AgGa(IO3)4 [P-1] by r2SCAN+rVV10 shifted to the HSE06 gap => photon energy hν at the 1 per micron onset of direct absorption 4.30 eV, computed absorption onset relative to the band gap 0.04 eV, photon energy hν at the 10 per micron onset of direct absorption 4.72 eV, α_direct at λ = 589 nm 0.00 per μm, ideal solar cell efficiency for a 0.5 μm thick absorber with direct absorption only 0.0 %